Sn$_3$Mn$_3$La$_2$Ba in P4/nmm (double counting: fixed, bands: r2scan, kelvin: 600, wavelength: 5000) was studied in r²SCAN+DMFT at 600 K with a fixed double counting, where its calculated paramagnetic-state gap in the dynamical mean-field theory calculation of optical properties equals 0.0 eV, its R(5000 nm) from DMFT equals 70 %, its α(5000 nm) from DMFT equals 14.0 per μm, its DMFT optical conductivity integrated up to 0.5 eV, normalized to the band-structure value equals 50 %, its share of incident solar energy absorbed by a flat surface in DMFT equals 54 % and its T$_{vis}$ of a 10 nm metal film from DMFT equals 33 %. Ni$_{12}$LiO$_{13}$ in R$\bar{3}$ (double counting: following, bands: r2scan, kelvin: 600, wavelength: 5000) was studied in r²SCAN+DMFT at 600 K with no U on the anions, where its calculated paramagnetic-state gap in the dynamical mean-field theory calculation of optical properties equals 0.0 eV, its R(5000 nm) from DMFT equals 70 %, its α(5000 nm) from DMFT equals 12.2 per μm, its DMFT optical conductivity integrated up to 0.5 eV, normalized to the band-structure value equals 6 %, its share of incident solar energy absorbed by a flat surface in DMFT equals 86 % and its T$_{vis}$ of a 10 nm metal film from DMFT equals 87 %. Within r²SCAN+DMFT at 600 K with a fixed double counting, Sn$_3$Mn$_3$La$_2$Sr in P4/nmm (double counting: fixed, bands: r2scan, kelvin: 600, wavelength: 5000) is found to have a calculated paramagnetic-state gap in the dynamical mean-field theory calculation of optical properties of 0.0 eV, a R(5000 nm) from DMFT of 69 %, an α(5000 nm) from DMFT of 13.7 per μm, a DMFT optical conductivity integrated up to 0.5 eV, normalized to the band-structure value of 49 %, a share of incident solar energy absorbed by a flat surface in DMFT of 54 % and a T$_{vis}$ of a 10 nm metal film from DMFT of 32 %. MnMgGe in P4/nmm (double counting: fixed, bands: r2scan, kelvin: 600, wavelength: 5000) was studied in r²SCAN+DMFT at 600 K with a fixed double counting, where its calculated paramagnetic-state gap in the dynamical mean-field theory calculation of optical properties equals 0.0 eV, its R(5000 nm) from DMFT equals 74 %, its α(5000 nm) from DMFT equals 16.9 per μm, its DMFT optical conductivity integrated up to 0.5 eV, normalized to the band-structure value equals 86 %, its share of incident solar energy absorbed by a flat surface in DMFT equals 50 % and its T$_{vis}$ of a 10 nm metal film from DMFT equals 28 %. Within r²SCAN+DMFT at 600 K with a fixed double counting, AlCo$_3$Si$_5$ in Imm2 (double counting: fixed, bands: r2scan, kelvin: 600, wavelength: 5000) is found to have a calculated paramagnetic-state gap in the dynamical mean-field theory calculation of optical properties of 0.0 eV, a R(5000 nm) from DMFT of 96 %, an α(5000 nm) from DMFT of 61.6 per μm, a DMFT optical conductivity integrated up to 0.5 eV, normalized to the band-structure value of 95 %, a share of incident solar energy absorbed by a flat surface in DMFT of 40 % and a T$_{vis}$ of a 10 nm metal film from DMFT of 46 %. Mn$_5$Cu$_2$LiTe$_8$ in P$\bar{4}$m2 (double counting: fixed, bands: r2scan, kelvin: 600, wavelength: 5000) was studied in r²SCAN+DMFT at 600 K with no U on the anions and a fixed double counting, where its calculated paramagnetic-state gap in the dynamical mean-field theory calculation of optical properties equals 0.0 eV, its R(5000 nm) from DMFT equals 75 %, its α(5000 nm) from DMFT equals 16.9 per μm, its DMFT optical conductivity integrated up to 0.5 eV, normalized to the band-structure value equals 79 %, its share of incident solar energy absorbed by a flat surface in DMFT equals 65 % and its T$_{vis}$ of a 10 nm metal film from DMFT equals 53 %. Within r²SCAN+DMFT at 600 K with no U on the anions, Ti$_2$ScN$_3$ in Immm (double counting: following, bands: r2scan, kelvin: 600, wavelength: 633) is found to have a calculated paramagnetic-state gap in the dynamical mean-field theory calculation of optical properties of 0.0 eV, a R(633 nm) from DMFT of 69 %, an α(633 nm) from DMFT of 40.7 per μm, a DMFT optical conductivity integrated up to 0.5 eV, normalized to the band-structure value of 95 %, an α$_{sol}$ (flat metal surface, DMFT) of 35 % and a T$_{vis}$ of a 10 nm metal film from DMFT of 79 %. FeMnAs$_2$ in C2/m (double counting: fixed, bands: r2scan, kelvin: 600, wavelength: 5000) was studied in r²SCAN+DMFT at 600 K with no U on the anions and a fixed double counting, where its calculated paramagnetic-state gap in the dynamical mean-field theory calculation of optical properties equals 0.0 eV, its R(5000 nm) from DMFT equals 84 %, its α(5000 nm) from DMFT equals 27.4 per μm, its DMFT optical conductivity integrated up to 0.5 eV, normalized to the band-structure value equals 74 %, its share of incident solar energy absorbed by a flat surface in DMFT equals 44 % and its T$_{vis}$ of a 10 nm metal film from DMFT equals 24 %. Within r²SCAN+DMFT at 600 K with J = 0.85 eV, no U on the anions and a fixed double counting, Mn$_5$Zn$_6$Ge$_3$N$_{14}$ in R3 (j: 0.85, double counting: fixed, bands: r2scan, kelvin: 600, wavelength: 5000) is found to have a calculated paramagnetic-state gap in the dynamical mean-field theory calculation of optical properties of 0.0 eV, a R(5000 nm) from DMFT of 69 %, an α(5000 nm) from DMFT of 14.0 per μm, a DMFT optical conductivity integrated up to 0.5 eV, normalized to the band-structure value of 75 %, an α$_{sol}$ (flat metal surface, DMFT) of 65 % and a T$_{vis}$ of a 10 nm metal film from DMFT of 50 %. Within r²SCAN+DMFT at 600 K with a fixed double counting, L12 Fe3Pd in Pm-3m (double counting: fixed, bands: r2scan, kelvin: 600, wavelength: 5000) is found to have a calculated paramagnetic-state gap in the dynamical mean-field theory calculation of optical properties of 0.0 eV, a R(5000 nm) from DMFT of 87 %, an α(5000 nm) from DMFT of 34.9 per μm, a DMFT optical conductivity integrated up to 0.5 eV, normalized to the band-structure value of 52 %, a share of incident solar energy absorbed by a flat surface in DMFT of 30 % and a T$_{vis}$ of a 10 nm metal film from DMFT of 21 %. Ni10Ge2SbO16 in R-3m (double counting: following, bands: r2scan, kelvin: 600, wavelength: 5000) was studied in r²SCAN+DMFT at 600 K with no U on the anions, where its calculated paramagnetic-state gap in the dynamical mean-field theory calculation of optical properties equals 0.0 eV, its R(5000 nm) from DMFT equals 89 %, its α(5000 nm) from DMFT equals 19.1 per μm, its DMFT optical conductivity integrated up to 0.5 eV, normalized to the band-structure value equals 20 %, its share of incident solar energy absorbed by a flat surface in DMFT equals 86 % and its T$_{vis}$ of a 10 nm metal film from DMFT equals 95 %. Within r²SCAN+DMFT at 600 K with no U on the anions, TiNbO4 in I-4m2 (double counting: following, bands: r2scan, kelvin: 600, wavelength: 633) is found to have a calculated paramagnetic-state gap in the dynamical mean-field theory calculation of optical properties of 0.0 eV, a R(633 nm) from DMFT of 13 %, an α(633 nm) from DMFT of 9.4 per μm, a DMFT optical conductivity integrated up to 0.5 eV, normalized to the band-structure value of 76 %, an α$_{sol}$ (flat metal surface, DMFT) of 74 % and a DMFT luminous transmittance of a 10 nm thick film of 91 %.